Calculated properties

PET-OMat-S (machine-learned potential) gives the orthorhombic ordered NiGe0.5Si0.5(010) surface in Pmc2_1 (5.7 Å thick layer) a specific surface energy of 1.78 J/m^2. DFT-PBE gives the monoclinic Ta2NbGe3Si3(001) surface in C2 (13.3 Å thick layer) an E_vac − EF of 4.28 eV. PET-OMAD-S (machine-learned potential) gives SnGeSc2In2Se8 in C222 a largest normal-mode wavenumber at the simulation cell's Brillouin-zone center of 265.7 cm^-1 and a ΔE_mix vs. I-4m2 GeScInSe4 and I-4m2 SnScInSe4 of -1.573 meV per atom. DFT (LDA) predicts that the (11-20) surface of LiCaAlF6 in P312 (10.0 Å film) (remark: doubtful: it includes the strain energy of another functional's geometry) has a specific surface energy of 0.90 J/m^2.